DFT results

1. BaZn2Si2 (space group I4/mmm): r²SCAN electronic density of states near the Fermi level (within about 0.2 eV) 0.171 states/eV per atom
2. 1T-Li2NiO2 (0001), film thickness 4.9 Å: r²SCAN surface energy per unit area 0.5 J m⁻²
3. Pb2SnSe2Te (space group P-3m1): DD-RSH-CAM theoretical largest gap near EF 0.286 eV, theoretical gap between the highest occupied and lowest unoccupied levels 0.286 eV
4. K2SbBr5 (space group C2): r²SCAN (remark: without LO-TO splitting) maximum zone-center phonon frequency (no LO-TO splitting) 190 cm⁻¹